* MgZn5Se4Te2 [P3m1, No. 156]: DFT (r2SCAN) volume 25.3 Å³ per atom
* K2MgCl2I2 [I4/mmm, No. 139]: DFT (PBEsol) volume 31.3 Å³ per atom
* RuSi2Al6 [P-62m, No. 189]: PET-OMat-S (machine-learned potential) shear modulus (Hill average) 28.51 GPa, Young's modulus (Hill average) 77.84 GPa, elastic constant C11 160.9 GPa, elastic constant C12 84.59 GPa, elastic constant C13 67.04 GPa, elastic constant C33 121.6 GPa
* AgZnGa6 [P4/mmm], on the lattice of MgZnGa6: DFT (PBEsol) density of states within about 0.2 eV of the Fermi level 0.372 states/eV per atom
* TaW5 [P-3m1]: DFT (r2SCAN) density of states within about 0.2 eV of the Fermi level 0.323 states/eV per atom, Drude plasma energy (mean over directions) 6.881 eV, Drude plasma energy (in the basal plane) 7.008 eV, Drude plasma energy (along c) 6.620 eV, resistivity times mean free path, ρλ (mean over directions) 10.11 10⁻¹⁶ Ω m², resistivity times mean free path, ρλ (in the basal plane) 9.869 10⁻¹⁶ Ω m²
* Ga3AlB3N7 [R3m, No. 160], at p = 12 GPa: DFT (PBEsol) (remark: without LO-TO splitting) highest zone-center phonon frequency 1241 cm⁻¹
* VClBr3 [Pmn21, No. 31], at p = 1 GPa: rVV10 lowest optical phonon at the zone centre (negative if imaginary) 28.65 cm⁻¹
* GaVO4 [I-4]: DFT (PBEsol) volume 20.4 Å³ per atom
* ordered BaS0.25Se0.75 [Cmmm, No. 65]: hybrid DFT (HSE06) calculated smallest direct gap 2.881 eV
* VMo2B2 [P4/mbm, No. 127]: DFT-LDA volume 10.5 Å³ per atom
* Nb5Bi [Cmmm, No. 65]: hybrid DFT (HSE06) calculated band gap 0.00 eV
* Ga4BiAs3 [P-43m]: DFT (PBEsol) lowest optical phonon at the zone centre (negative if imaginary) 52.28 cm⁻¹, mean lattice thermal conductivity at 300 K 12.38 W/(m K), mean lattice thermal conductivity at 300 K with a single isotope of each element 12.51 W/(m K)
* Sr2ScNbO6 [C2/m, No. 12]: DFT (PBEsol) (remark: without LO-TO splitting) highest zone-center phonon frequency 806 cm⁻¹
* CdZn7S4Se4 [P3m1]: DFT-LDA volume 20.9 Å³ per atom
* BaScLiSSe2 [Cmcm, No. 63], +2% (100) biaxial strain, out-of-plane dimension fixed: DFT (PBEsol) lowest optical phonon at the zone centre (negative if imaginary) 61.22 cm⁻¹, mean electronic relative permittivity 7.152, long-wavelength refractive index (mean over directions) 2.674
* Ti2PtNiGe2 [P-4m2]: DFT (r2SCAN) formation energy -0.85 eV per atom